Simulation summary

Mo8Ni (I4/mmm) | LDA | density of states N(E) averaged over approximately E_F ± 0.2 eV 1.110 states/eV per atom